According to transition-state theory on HSE06-D3(BJ)//r2SCAN+rVV10, the reaction Ge-H* + BCl3 → Ge-BCl2* + HCl on Ge(100)-(2×1), with one H on each dimer atom (1.28 nm² cell, gas at 10 Pa) (remark: r2SCAN+rVV10 missed its lab check on sticking probabilities; with estimated vibrations) has a log10(k/s⁻¹) from the adsorbed state at 250 °C of -0.6.

At the HSE06 on r2SCAN geometries level, interstitial Mo in amorphous SiBCN containing 8% H (E_F = E_CBM − E_g/2) (remark: not checked against measurements; the glass is a bond-switching model; no lower charge was tried; the guest binds to a flaw of the glass in some cells) shows a most stable charge state of 0.00 e.

At the B2GP-PLYP-D3(BJ)//ωB97X-D3(BJ) level, the gas-phase dissociation AlMe3(PMe3) → AlMe2(PMe3) + CH3 (remark: not checked against measurements) shows a BDE(0 K) of 3.51 eV.

According to transition-state theory on ωB97M-V//r2SCAN+rVV10 with a CCSD(T) cluster correction, the reaction O-H* + SiMe3Cl → O-SiMe2Cl* + CH4 (first ligand exchange) on α-cristobalite SiO2(101) with 4.9 single Si-OH groups per nm² (surface cell area 1.63 nm²) (remark: r2SCAN+rVV10 missed its lab check on barriers; a lower path may exist; other bonds change too) has a log10(k/s⁻¹) from the adsorbed state at 300 °C of -5.4 and a log10(k/s⁻¹) from the adsorbed state at 400 °C of -2.9.

At the RPBE//rev-vdW-DF2 level, the dissociation of adsorbed CHCHCHCHCH into adsorbed CHCHCHCCH and H on the Co/Si-terminated CoSi(100) surface shows an energy barrier for the surface reaction from the adsorbed initial state of 0.96 eV.

At the DD-PBE0 level, interstitial hydrogen in amorphous indium gallium zinc oxide (In:Ga:Zn = 2:2:1) (averaged over sites, E_F = CBM, ½H2 reference) (remark: a learned potential made the glass; not checked against measurements) shows an energy required to form the defect in charge state +1 of -0.31 eV and a formation energy E_f of the -1 charge state (-1 state restricted to the hydride) of 0.76 eV.

According to r2SCAN, an O atom (neighbours Ga at 1.83 Å (which has 3 O), Zn at 1.92 Å (4 O), Zn at 1.97 Å (4 O); 3.63 Å from the defect) at an O vacancy holding one H (charge 0; as H on metal; the missing O was bonded to 1 Ga and 3 Zn; nearest metals Ga at 2.0 Å, Zn at 2.0 Å, Zn at 2.3 Å, Zn at 2.6 Å and Ga at 3.5 Å) in a-GaZnO (Ga:Zn = 1:2) (remark: a learned potential made the glass; this form is never the stable one in HSE06) has a N_s↑ − N_s↓ in the atom's PAW sphere of 0.008 electrons and a n_p↑ − n_p↓ within the atomic PAW sphere of 0.065 electrons.

At the optB88-vdW//r2SCAN+rVV10 level, tetrakis(tert-butoxo)hafnium adsorbed on hydroxylated ZrO2(-111) in the monoclinic phase, with 4.5 bridging OH/nm² (1.33 nm² surface unit cell) (remark: not checked against measurements; includes a rearrangement of the surface) shows a molecular E_ads, negative for exothermic adsorption of -2.65 eV.

At the RPBE//rev-vdW-DF2 level, CCHCHC adsorbed on Mo(110) (remark: the same calculation in rev-vdW-DF2 missed its lab check) shows an E_f (vs. CH4(g), H2(g)) of 4.27 eV.

According to RPBE//rev-vdW-DF2, the reaction Cu(CF3C(O)CC(CF3)O)(vtms)* → Cu(vtms)* + CF3C(O)CC(CF3)O* on Cu(111) (vtms: vinyltrimethylsilane, SiC5H12) (remark: no saddle was found on the path) has an energy barrier of the proposed pathway from the adsorbed reactant of 0.02 eV.

At the RPBE//rev-vdW-DF2 level, F-precovered Ir(111) (11.6 F per nm²) with adsorbed Si2H6 (1.03 nm² surface supercell) (remark: the same calculation in rev-vdW-DF2 missed its lab check on clean surfaces; a pose with a barely broken bond is lower; an adsorbate has partly split; an adsorbed state may be short-lived; it may split as it lands) shows a surface binding energy of the adsorbate, E_b (negative if bound) of -1.88 eV.

At the scalar-relativistic PBE0 level, a neutral Sc atom interacting with a neutral W atom in vacuum (lowest state found, head-on (180° c.m. scattering), c.m. energies) (remark: not checked against measurements; lacks spin-orbit coupling, which matters here) shows a distance of closest approach at 1 eV of 1.732 angstrom, a distance of closest approach at 3 eV of 1.649 angstrom, a distance of closest approach at 10 eV of 1.495 angstrom, a distance of closest approach at 30 eV of 1.302 angstrom and a distance of closest approach at 100 eV of 1.059 angstrom.

At the ωB97X-D3(BJ) level, gaseous TiOI⁻ (triplet, anion of: iodooxotitanium) shows a net Hirshfeld charge on the Ti atom of -0.03 e, a net Hirshfeld charge on the O atom of -0.54 e, a net Hirshfeld charge on the I atom of -0.43 e, a spin population (Hirshfeld) of the titanium atom of 1.98, a spin population (Hirshfeld) of the oxygen atom of -0.04 and a spin population (Hirshfeld) of the iodine atom of 0.06.

At the r2SCAN+rVV10 level, La-doped m-ZrO2 (space group P21/c), 6.25 cat.% La, with 1.56% compensating and 1.56% uncompensated vacancies on the O sites (zero pressure, one Zr30La2O62 SQS) (remark: not checked against measurements; the gap is narrow, which makes responses unsure) shows an isotropic aggregate bulk modulus, (K_V + K_R)/2 of 154 GPa and a G_VRH of 85 GPa.

According to rev-vdW-DF2//r2SCAN+rVV10, the reaction iPrOH → C3H7O* + H* (by C-H scission; iPrOH = isopropanol) on bare W(110) (1.13 nm² cell) (remark: not checked against measurements) has a ΔE, separated reactants → adsorbed products of -1.55 eV.

According to LDA, tetragonal (P42/nmc) HfO2:La with La at a cation-site fraction of 6.25% and compensating V_O at an O-site fraction of 1.56% (lattice-matched to the polar phase's (111) plane under -1% biaxial strain, own minimum-energy orientation, cation disorder from a single Hf30La2O63 SQS) (remark: not checked against measurements; the tetragonal cell is distorted, and is tetragonal only on average) has a mean electronic dielectric constant of 5.16.

At the HSE06 (partly with r2SCAN force constants) + T-matrix and Boltzmann transport level, B-site Cr in cubic boron arsenide in F-43m (defect charge +1, spin moment 2 μ_B, concentration 1·10²⁰ cm⁻³, neglecting scattering by free electrons and holes) (remark: the same calculation in r2SCAN missed its lab check on dopants that give free carriers; leaves out scattering by the defect's spin or reorientation; from a small supercell, whose images affect the defect strongly) shows a lattice thermal conductivity κ_L at 300 K in the mass-only approximation for defect scattering of 384 W/mK and a LTC at 300 K with the defect modelled solely by changes in interatomic force constants of 130 W/mK.

At the r2SCAN level, trigonal platinum dibismuthide in P31m (DFT-r2SCAN optimised crystal structure) (remark: without dispersion, so weakly bound layers or chains may lie too far apart) shows a ballistic conductance per unit area across the (0001) plane of 0.271 ×10¹⁵ S/m², a ballistic conductance per unit area across the (10-10) plane of 0.232 ×10¹⁵ S/m², a ballistic conductance per unit area across the (11-20) plane of 0.238 ×10¹⁵ S/m² and a ballistic conductance per unit area across the (10-11) plane of 0.266 ×10¹⁵ S/m².

According to scalar-relativistic r2SCAN, a neutral Ga atom interacting with a neutral Pb atom in vacuum (lowest state found, head-on (180° c.m. scattering), c.m. energies) (remark: not checked against measurements; lacks spin-orbit coupling, which matters here) has a distance of closest approach at 1 eV of 2.004 angstrom, a distance of closest approach at 3 eV of 1.881 angstrom, a distance of closest approach at 10 eV of 1.666 angstrom, a distance of closest approach at 30 eV of 1.430 angstrom and a distance of closest approach at 100 eV of 1.163 angstrom.

According to r2SCAN+rVV10, an O atom (in C2H4O2; bonded to C, and to Si of the surface) of reacted acetic acid (inserted into a surface Ge-Si bond) on (100) surface of Si0.5Ge0.5 with each dimer capped by OH at silicon and H at germanium, the groups alternating sides along the row (adsorbed at a surface density of 0.82 × 10¹⁴ per cm²) (remark: one random arrangement of the alloy; other products may be lower) has a length of the O–C bond of 1.40 angstrom, a d(O–Si_surf) of 1.66 angstrom and a height z (z = 0 at the top heavy atom of the adsorbate-free surface) of -0.4 angstrom.

According to unimolecular rate theory on ωB97M-V//PBE0-D3(BJ), gaseous CH3C(CH3)2CH3 (10 Pa in 100 Pa of N2) (remark: this method missed its lab check on main-group rates) has an upper-limit log10 k_tot (k_tot in s⁻¹), single-step unimolecular dissociation, all channels, 100 °C of -30.3, an upper-limit log10 k_tot (k_tot in s⁻¹), single-step unimolecular dissociation, all channels, 200 °C of -19.6, an upper-limit log10 k_tot (k_tot in s⁻¹), single-step unimolecular dissociation, all channels, 300 °C of -12.6, an upper-limit log10 k_tot (k_tot in s⁻¹), single-step unimolecular dissociation, all channels, 400 °C of -7.7 and a T at which k_uni,max = 0.01 s⁻¹ (upper bound, all one-step unimolecular decomposition channels) of 570 °C.

According to harmonic transition-state theory on RPBE//rev-vdW-DF2, the reaction SiHF2* → SiHF* + F* on Ru/Si-terminated CsCl-type RuSi(110) has a 200 °C forward rate constant, log10(k/s⁻¹) of -0.1, a 300 °C forward rate constant, log10(k/s⁻¹) of 2.2, a 400 °C forward rate constant, log10(k/s⁻¹) of 3.9 and a common logarithm of the rate constant of the back reaction in s⁻¹ per site, at 300 °C and unit coverages of 9.7.

At the RPBE//rev-vdW-DF2 level, SiCl* → Cl* + Si* on Si-precovered Rh(211) (23.4 Si atoms/nm²) (1.07 nm² surface supercell) (remark: the layer has a lower arrangement that the search missed; the barrier may be far too high, as the path may not begin at the reactant's lowest pose; the surface itself rearranges; counts from the reactant's rearranged layer; the top may be too high, as its layer is in a higher form than the reactant's; only an estimate, as no saddle converged) shows a ΔE_a,app (covered − clean), with gas-phase reference states of 5.47 eV.

At the r2SCAN+rVV10 level, the reaction O-H* + SiMe3(NMe2) → O-SiMe3* + HNMe2 (SiMe3(NMe2) = (dimethylamino)trimethylsilane) on OH-terminated monoclinic HfO2(-111) (2.3 terminal and 2.3 bridging OH nm⁻²) (1.31 nm² surface unit cell) (remark: this method missed its lab check on barriers; the adsorbed and transition states count from slightly different forms of the surface; the reference surface relaxed to a lower form) shows a surface reaction barrier starting from the adsorbed state of 0.81 eV.

At the PBEsol + defect scattering theory level, Y vacancy in Al3Y in P63/mmc (remark: not checked against measurements) shows an orientationally averaged specific residual resistivity (dilute limit) of 32.6 μΩ cm per at.%.

At the HSE06 on r2SCAN+rVV10 geometries level, planar-constrained hexagonal h-GaN with 16.7% of the cations replaced by Gd (ε_xx = ε_yy = 0% referred to the wurtzite phase's (0001) plane, one SQS realization, Ga40Gd8N48) (remark: not checked against measurements) shows a ΔE relative to the wurtzite film of 458.5 meV per formula unit.

At the r2SCAN-D4//ωB97X-D3(BJ) level, the gas-phase dissociative ionization e⁻ + OsCp2 → OsCp + Cp⁺ + 2 e⁻ (remark: not checked against measurements; a structure keeps a stray imaginary mode) shows a 0 K thermochemical threshold energy of 14.68 eV.

According to ωB97M-V/SMD//B3LYP-D4 with 12 explicit outer waters plus a DLPNO-CCSD(T) correction found without them, the substitution equilibrium [Ga(H2O)6]³⁺ + Br⁻ ⇄ [GaBr(H2O)5]²⁺ + H2O in aqueous medium (remark: the same calculation in ωB97M-V/SMD missed its lab check; the method's mean absolute error on like measurements is 2.3 log units) has a log K for binding at 25 °C of -0.9.

At the r2SCAN+rVV10 with HSE06 band edges level, Ge-site Mn in α-germanium monotelluride (optimal growth conditions for doping, Mn at -1.23 eV and Ge at 0 eV on a chemical-potential scale where the pure elements are 0) (remark: the defect may not keep this charge in a larger cell; not checked against measurements) shows a defect formation energy of the -1 charge state for E_F at the valence band edge of 1.36 eV and a defect formation energy of the -3 charge state for E_F at the valence band edge of 3.05 eV.

According to optB88-vdW//rev-vdW-DF2, C2H6 adsorbate on PtSi(011) with Si termination, indexed with axes b < a < c (remark: the same calculation in rev-vdW-DF2 missed its lab check on binding energies) has an adsorption free energy in the harmonic approximation at 200 °C and 10 Pa of 0.64 eV, an adsorption free energy in the harmonic approximation at 300 °C and 10 Pa of 0.82 eV and an adsorption free energy in the harmonic approximation at 400 °C and 10 Pa of 1.00 eV.

At the LC-ωPBE-D3(BJ)/SMD//B3LYP-D4 level, the aqueous-phase oxidation of Si(SiH3)2(OH)-GeH3 (a cluster representing SiGe) at the Si-Ge bond by the HO2⁻ ion (microsolvated by 3 additional H2O, c(etchant) = 1 mol/L, oxidation in multiple steps) (remark: this method missed its lab check; the change with temperature is unreliable; ωB97M-V's barriers for Ge and SiGe are far above those from measured etch rates) shows a log10 of the reaction rate per bond in 1/s from the Eyring equation at 80 °C with 1 M etchant of 4.7.

At the HSE06 on r2SCAN+rVV10 geometries level, layered hexagonal (held flat) GaN with Sr on 8.33% of the cation sites and Sn on 8.33% of the cation sites (stress-free, one quasi-random Ga40Sr4Sn4N48 cell) (remark: not checked against measurements) shows an energy relative to the wurtzite-type (B4) structure of 428.7 meV per formula unit.